DFT results

According to DFT-r2SCAN, Ti2TcO6 [P-31m] has a cell volume per atom of 10.4 A^3/atom.